Simulation summary

1. ScPt2In (Fm-3m), (111) surface, ending in half a plane of In over Pt: r2SCAN surface energy 1.4 J/m2
2. (101)-oriented orthorhombic NbVO$_5$ surface (Pnma), terminated by O over 2 O and V: r2SCAN surface energy 0.9 J/m2
3. (10$\bar{1}$0)-oriented hexagonal YNiP surface (P6$_3$/mmc), terminated by a half-occupied layer of Y over NiP: r2SCAN surface energy 2.0 J/m2
4. Ba2PtO3 (Immm), (101) surface, ending in Ba over O: r2SCAN (remark: The ionisation energy lies outside the usual range, so it may be wrong) surface energy 0.9 J/m2
5. (110)-oriented orthorhombic Ho$_3$GaO$_6$ surface (Cmc2$_1$), terminated by O over Ho: r2SCAN surface energy 1.2 J/m2
6. (011)-oriented orthorhombic ScTi$_4$N$_5$ surface (Immm), terminated by a half-occupied layer of Sc over N: r2SCAN surface energy 2.1 J/m2
7. La5Ge6 (Cmmm), (001) surface, ending in half a plane of La2Ge4 over La3Ge2: r2SCAN surface energy 1.2 J/m2
8. (10$\bar{1}$1)-oriented rhombohedral TiNbC$_2$ surface (R$\bar{3}$m), terminated by a half-occupied layer of Ti over C: r2SCAN surface energy 3.1 J/m2